DFT results

- AlGe2InLi2 (P-4m2): r2SCAN volume 19 Å³/atom